DFT results

Compound; Symmetry; Method; Remark; Formation energy [eV/atom]; observed
InScS₃; P6₃/mmc; SevenNet-0 (machine-learned potential); -; -1.11; -
NaHgNiF6; P-31c; PBE+U; -; -2.10; -
TaSi5C3Ge3; P3m1; LDA; doubtful: it includes the strain energy of another functional's geometry; 0.35; -
C40 TaSi₂; P6₂22; r2SCAN; doubtful: it includes the strain energy of another functional's geometry; -0.45; formation enthalpy -28 kcal/mol, or -0.405 eV/atom (298 K)